Computed values

compound, space group, system, method, theoretical band gap [eV]
NaBaP (sodium barium phosphide), F-43m, -, HSE, 1.8
BeHgZn2Se4, R3m, -, HSE, 1.3
lanthanum diphosphide, Fm-3m, -, HSEsol, 0.0
NiBi2O6 (nickel bismuth oxide), P42/mnm, nonmagnetic calculation, BEEF-vdW, 0.0